Simulation summary

Task: estimate the r2SCAN+rVV10 result for La4C2Se (No. 166).
Answer: absorption of a small sphere in water (400 to 700 nm) 18 μm²/μm³ and absorption of a small sphere in water (700 to 1350 nm) 6.4 μm²/μm³

Task: estimate the r2SCAN+rVV10 result for Sr6IrZn (C2/m).
Answer: absorption of a small sphere in water (400 to 700 nm) 49 μm²/μm³ and absorption of a small sphere in water (700 to 1350 nm) 8.0 μm²/μm³

Task: estimate the DFT-r2SCAN result for PaCoAu (No. 63).
Answer: absorption of a small sphere in water (400 to 700 nm) 10 μm²/μm³ and absorption of a small sphere in water (700 to 1350 nm) 4.5 μm²/μm³

Task: estimate the DFT-r2SCAN result for ZrReSi (P-62m).
Answer: absorption of a small sphere in water (400 to 700 nm) 6.9 μm²/μm³ and absorption of a small sphere in water (700 to 1350 nm) 2.5 μm²/μm³

Task: estimate the DFT-r2SCAN result for LaMg2Ru (Cmcm).
Answer: absorption of a small sphere in water (400 to 700 nm) 22 μm²/μm³ and absorption of a small sphere in water (700 to 1350 nm) 5.8 μm²/μm³

Task: estimate the DFT-r2SCAN result for Sc4BiAsTe2 (No. 10).
Answer: absorption of a small sphere in water (400 to 700 nm) 12 μm²/μm³ and absorption of a small sphere in water (700 to 1350 nm) 8.5 μm²/μm³

Task: estimate the DFT-r2SCAN result for CoSnSb (No. 216).
Answer: absorption of a small sphere in water (400 to 700 nm) 11 μm²/μm³ and absorption of a small sphere in water (700 to 1350 nm) 5.9 μm²/μm³

Task: estimate the DFT-r2SCAN result for Sr2Rh3PdGe4 (No. 115).
Answer: absorption of a small sphere in water (400 to 700 nm) 30 μm²/μm³ and absorption of a small sphere in water (700 to 1350 nm) 4.6 μm²/μm³

Q: What does DFT-r2SCAN give for LaNiAuAl5 (No. 44)?
A: The absorption of a small sphere in water (400 to 700 nm) is 12 μm²/μm³ and the absorption of a small sphere in water (700 to 1350 nm) is 4.6 μm²/μm³.

Task: estimate the DFT-r2SCAN result for Sc5IrGa2 (No. 140).
Answer: absorption of a small sphere in water (400 to 700 nm) 19 μm²/μm³ and absorption of a small sphere in water (700 to 1350 nm) 5.5 μm²/μm³

Q: What does DFT-r2SCAN give for SrCaAg2Zn2 (P-3m1)?
A: The absorption of a small sphere in water (400 to 700 nm) is 23 μm²/μm³ and the absorption of a small sphere in water (700 to 1350 nm) is 6.1 μm²/μm³.

Task: estimate the DFT-r2SCAN result for CuAuTe2Se2 (No. 13).
Answer: absorption of a small sphere in water (400 to 700 nm) 18 μm²/μm³ and absorption of a small sphere in water (700 to 1350 nm) 3.7 μm²/μm³

Task: estimate the DFT-r2SCAN result for Y2ZrAlN (P4/mmm).
Answer: absorption of a small sphere in water (400 to 700 nm) 14 μm²/μm³ and absorption of a small sphere in water (700 to 1350 nm) 3.7 μm²/μm³

Q: What does DFT-r2SCAN give for BaAg2Zn5 (No. 71)?
A: The absorption of a small sphere in water (400 to 700 nm) is 16 μm²/μm³ and the absorption of a small sphere in water (700 to 1350 nm) is 3.1 μm²/μm³.

Task: estimate the DFT-r2SCAN result for Sr2PtAu (No. 38).
Answer: absorption of a small sphere in water (400 to 700 nm) 18 μm²/μm³ and absorption of a small sphere in water (700 to 1350 nm) 11 μm²/μm³

Task: estimate the DFT-r2SCAN result for CaTiIr2Ge (No. 119).
Answer: absorption of a small sphere in water (400 to 700 nm) 12 μm²/μm³ and absorption of a small sphere in water (700 to 1350 nm) 7.0 μm²/μm³